| Crystal | Space group | Case | Theory | Ionization energy [eV] |
|---|---|---|---|---|
| LiBC (lithium borocarbide) | P63/mmc | (11-20) surface, 8.2 Å thick film | DFT (r2SCAN) | 4.63 |